Hf3C2 (space group R-3m) by r2SCAN -> interband ε2 (0.5 eV) 20, interband ε2 (0.75 eV) 31, interband ε2 (1 eV) 28, interband ε2 (1.25 eV) 15, interband ε2 (1.5 eV) 12, interband ε2 (2 eV) 15